Computed values

amorphous In-Ga oxide (In:Ga = 2:1), O atom (bonded to 4 In; 2.66 Å from the defect) at interstitial H (charge -1; as a hydroxyl; nearest metals In at 2.5 Å, In at 2.7 Å, In at 2.7 Å, In at 2.7 Å and In at 2.8 Å) by HSE06 on r²SCAN geometries (remark: such values missed their lab check; a learned potential made the glass; metals trap two of the electrons, and in HSE06 such forms are almost never as stable as charge +1; includes a lasting rearrangement of the glass; the sign means little, as η is near 1) → ¹⁷O NMR quadrupolar coupling parameter C_Q -2.51 MHz